one-shot HSE06 on r2SCAN+rVV10 orbitals and geometries gives a free-standing (-111) slab of monoclinic (P21/c) HfO2 with 6 cation layers (bare, doped with 1 Y for Hf and 1 interstitial H per 44 Å² cell, dopants in the middle layers) (remark: not checked against measurements) a solution energy (taking up bixbyite Y2O3 and H2O and giving off monoclinic HfO2) of 0.323 eV per Y.